Calculated properties

rock-salt ZrC (Fm-3m) was studied in r²SCAN+D3, where its longitudinal wave velocity vl equals 8.42 km s⁻¹, its transverse sound speed cT equals 5.15 km s⁻¹ and its TD equals 721 K. When it is measured, the longitudinal speed of sound is 8.24 km/s (298 K) and the Debye temperature is 649 K (NaCl type, calorimetric).